First-principles data

Calculations on a freestanding ZrO<sub>2</sub> membrane with (010) faces and 6 cation layers, derived from the monoclinic P21/c polymorph (O-to-N exchange at 3:2, 1× per face per 27 Å² cell) with r2SCAN+rVV10 (remark: the same calculation in HSE06 missed its lab check; the k-mesh can miss a band edge) yield an IP (bulk VBM, average of both sides) of 8.08 eV.
With one-shot HSE06 on r2SCAN+rVV10 orbitals and geometries, we obtain for a free-standing (100) film of 8 cation layers cut from tetragonal (P42/nmc) Hf0.5Zr0.5O2 (indexed on a 3.6 × 3.6 × 5.2 Å cell, Hf and Zr in alternate planes, with 2 × (O replaced by 2 F) on each face per 37 Å² cell) (remark: this method missed its lab check; it may have no barrier to the lower form; only metastable; the k-mesh can miss a band edge) an IP (bulk VBM, average of both sides) of 10.61 eV.
With r2SCAN+rVV10, we obtain for a free-standing (101) film of 8 cation layers cut from polar orthorhombic (Pca21) HfO2 (polar axis c, with 3 HCl taken up on each face per 36 Å² cell, faces named by its polarization as cut) (remark: not checked against measurements; the film left that phase as it relaxed, and what it became depends on the search; sensitive to the arrangement of H; the k-mesh can miss a band edge) an ionisation potential at the positive polar surface of 7.65 eV, an ionisation energy at the polarisation's negative face of 7.93 eV, an electron affinity (positive polarization face) of 3.26 eV, an EA (negative polar face) of 3.54 eV and a calculated bandgap (counting any surface states) of 4.39 eV.